First-principles data

* Ga$_2$O$_3$ in the amorphous phase, H atom (neighbours Ga at 1.58 Å (which has 3 O), Ga at 1.73 Å (5 O); nearest O at 2.46 and 2.48 Å) at an O vacancy holding one H (charge 0; as H on metal; the missing O was bonded to 3 Ga; nearest metals Ga at 2.2 Å, Ga at 2.4 Å, Ga at 2.6 Å, Ga at 3.1 Å and Ga at 3.3 Å): DFT (r2SCAN) (remark: not checked against measurements; a learned potential made the glass; this form is never the stable one in HSE06) A$_{iso}$(¹H) 11.5 MHz, smallest-magnitude principal value of the ¹H hyperfine tensor 10.2 MHz, middle eigenvalue of the ¹H hyperfine matrix (ordered by magnitude) 11.1 MHz, principal value of A(¹H) with the largest magnitude 13.2 MHz
* amorphous In-Ga-Zn oxide (In:Ga:Zn = 5:1:3), In atom (bonded to 5 O; 3.86 Å from the defect) at an O vacancy holding two H (charge +2; as one H on metal and a hydroxyl; the missing O was bonded to 3 In and 1 Zn; nearest metals In at 2.0 Å, In at 2.5 Å, In at 2.6 Å, Zn at 2.6 Å and In at 3.6 Å): DFT (r2SCAN) (remark: such values missed their lab check, which had only other elements; a learned potential made the glass) ¹¹⁵In nuclear quadrupole coupling constant (C_Q) 260 MHz, electric field gradient asymmetry parameter 0.44
* wurtzite-type AlN with calcium substituted on 16.7% and hafnium on 16.7% of the cation sites, (0001) film, equibiaxial strain -1%, one SQS realization (Al$_{32}$Ca$_8$Hf$_8$N$_{48}$), single polarization domain: r²SCAN+rVV10 e33^clamped-ion -0.56 C/m2, relaxed-ion minus clamped-ion piezoelectric constant e33 2.09 C/m2, frozen-ion elastic constant C33 386 GPa
* Pd2Si [P-62m], randomly placed Si vacancies, 5.8 per 100 lattice sites, or 17% of the Si sites, atoms at rest, averaged over directions: LDA + Kubo-Greenwood on PBEsol geometries (remark: not checked against measurements; part may come from the host's own distortion; many defects may have changed form on relaxing; a cell changed shape, which a film might not allow) ρ$_{res}$ 71.8 μΩ cm, specific residual resistivity of the defects ρ$_0$/c 12 μΩ cm per % of sites
* cleavage of free RuF3Cl⁺ into RuF3 and Cl with the charge retained on the Cl fragment: ωB97M-V//ωB97X-D3(BJ) (remark: not checked against measurements; a ground state's spin is unsure) 0 K dissociation energy 4.37 eV
* Hf$_2$SnC MAX phase [No. 194], cell and coordinates from the r²SCAN meta-GGA: LAK ballistic conductance per unit area across the (0001) plane 0.392 ×10¹⁵ S/m², ballistic conductance per unit area across the (10-10) plane 0.583 ×10¹⁵ S/m², ballistic conductance per unit area across the (11-20) plane 0.590 ×10¹⁵ S/m², ballistic conductance per unit area across the (10-11) plane 0.586 ×10¹⁵ S/m²
* clean Ru(0001), (cyclopentadienyl)tris(dimethylamido)hafnium adsorbed on a full inhibitor layer of trimethylamine (bound by NMe3 → C3H8N* + ½ H2; 3.2 per nm²), less one molecule per cell,, surface cell area 1.57 nm²: r²SCAN+rVV10 d$_{min}$(H_molecule–Ru_surface) 2.25 Å, precursor Hf height above the top non-hydrogen atom of the undisturbed layer 2.7 Å, net charge of the adsorbed molecule by Bader charge analysis -0.04 e
* bare W(110), reaction [C2H3O2]* + Mo(C6H6)2 → [C2H3O2]Mo(C6H6)* + C6H6 at a full inhibitor layer of acetic acid (bound by AcOH → C2H3O2* + ½ H2; 7.4 per nm²), 1.48 nm² cell, gas at 10 Pa: transition-state theory on rev-vdW-DF2//r²SCAN+rVV10 (remark: not checked against measurements; a lower path may exist; a structure isn't fully relaxed; from a constrained structure, not a true saddle; with estimated vibrations) log10 of the site-normalized net reaction rate in s⁻¹ at 150 °C, with competing channels neglected -24.9, log10 of the site-normalized net reaction rate in s⁻¹ at 250 °C, with competing channels neglected -20.2, log10 of the site-normalized net reaction rate in s⁻¹ at 350 °C, with competing channels neglected -17.1
* cubic Al [No. 225], free-standing (111) nanofilm (thickness 3.91 nm), 17 monolayers, 300 K, transport along [10-1]: PBEsol on rescaled r²SCAN geometries (remark: not checked against measurements) ballistic conductance per unit width for a Fermi level shift of -0.2 eV 61.0 G₀/nm, ballistic conductance per unit width for a Fermi level shift of -0.1 eV 60.3 G₀/nm, ballistic conductance per unit width for a Fermi level shift of +0.1 eV 61.0 G₀/nm, ballistic conductance per unit width for a Fermi level shift of +0.2 eV 61.3 G₀/nm
* Si$_4$O$_5$N$_2$ glass, reaction Si-O + HF → Si-F + H-O of one molecule with one Si-O bond, one site selected for low final-state energy, d(Si–O) = 1.65 Å, ∠Si–O–Si = 91°, attacked Si with 2 O and 2 N neighbors, leaving O with 2 Si: rev-vdW-DF2 on r²SCAN+rVV10 geometries (remark: barely checked against measurements; a learned potential made the glass; probably about 0.2 eV too low, to judge by coupled cluster on molecules; the attacked bond doesn't fully break) TS energy (relative to the isolated molecule and bare glass) 0.49 eV, barrier height from the molecule's lowest-energy configuration adjacent to the bond 0.50 eV
* monoclinic HfO$_2$ [No. 14], interstitial tantalum, charge +2, spin 1/2, about C1 symmetry, nucleus: O with 3 Hf at 2.11 to 2.32 Å and 1 Ta at 2.19 Å, 2.19 Å from the atom with the most spin: r²SCAN on HSE06 geometries spin density integrated over the atom's Voronoi cell 0.035 electrons
* IrSi [Pnma], N trapped at a vacancy of Si: DFT (r2SCAN) (remark: not checked against measurements) log10 of the vacancy concentration per host atom required to trap 50% of the N at 100 °C -14.4, log10 of the vacancy concentration per host atom required to trap 50% of the N at 400 °C -8.3, log10 of the vacancy concentration per host atom required to trap 50% of the N at 800 °C -5.5
* diamond cubic Si, substitutional silver impurity, charge 0, spin 1/2, about Cs symmetry, nucleus: Si with 4 Si at 2.35 to 2.37 Å, 2.35 Å from the atom with the most spin, mean of 2 alike: hybrid DFT (HSE06) (remark: not the lowest state that a search found; not HSE06's ground state; may be spin-contaminated; sensitive to the k-mesh) spin density integrated over the atom's Voronoi cell -0.015 electrons, site-projected net spin of s character (PAW sphere) -0.002 electrons, p contribution to the site's PAW-sphere spin magnetisation -0.009 electrons, N$_d$↑ − N$_d$↓ in the atom's PAW sphere 0.001 electrons
* the gas-phase dissociation AsH(OMe) → AsH + OCH3: r²SCAN-D4//ωB97X-D3(BJ) (remark: not checked against measurements) D_0 2.65 eV
* an isolated pair of neutral N and Ni atoms, lowest electronic state found, relative to the separate atoms: scalar-relativistic ωB97M-V (remark: not checked against measurements) pair potential V(r) at r = 0.9 Å 33.43 eV, pair potential V(r) at r = 1 Å 18.32 eV, pair potential V(r) at r = 1.1 Å 9.143 eV, pair potential V(r) at r = 1.2 Å 3.654 eV, pair potential V(r) at r = 1.3 Å 0.532 eV, pair potential V(r) at r = 1.4 Å -1.091 eV
* Nb on Mo's site beside a vacancy of Te in free-standing monolayer 2H-MoTe2: r²SCAN+rVV10 (remark: not checked against measurements) pairing energy (positive = bound) for neutral pair from neutral constituents 0.16 eV